Simulation summary

| formula | case | functional | remark | shortest Nb–O interatomic distance for Nb with 6 neighbours [Å] | longest Nb-O distance for 6-coordinate Nb [Å] | d_Nb–Cl for Nb with CN = 6 [Å] | d_Nb–I for Nb with CN = 6 [Å] |
|---|---|---|---|---|---|---|---|
| ordered monolayer of NbOI<sub>2</sub>-type NbOClI with alternating Cl and I bridges whose metals pair up across Cl | structure relaxed starting from a polar configuration | r²SCAN+rVV10 | not checked against measurements | 1.83 | 2.04 | 2.45 | 2.88 |